DFT results

Ti₁₀Sn₂C₉ (titanium tin carbide) (P3̄m1, trigonal), face: (0 1 8) | r²SCAN | {018} Wulff area fraction: 30 %